Computed values

Q: What does DFT (r2SCAN) give for Mg4Sc5Al in P4/mmm?
A: The a-axis length is 3.538 angstrom, the lattice parameter c is 17.89 angstrom, the crystal density is 2.588 g cm⁻³, the mean distance to the closest neighbouring atom is 3.063 angstrom and the smallest interatomic separation is 2.981 angstrom.

Task: estimate the vdW-DF result for Zr4PdAg in P4/mmm.
Answer: density of states within about 0.2 eV of the Fermi energy 0.519 states/eV per atom

Q: What does r2SCAN+D4 give for an isolated sheet of Bi3Sb3S2Te7 in P1 (1 layer) (remark: doubtful)?
A: The IP is 5.3 eV.

Q: What does DFT (r2SCAN) give for a neutral vacancy on the Mg sublattice in MgFe2 in Fd-3m (24-atom cell, Mg-rich)?
A: The energy of formation is 2.4 eV.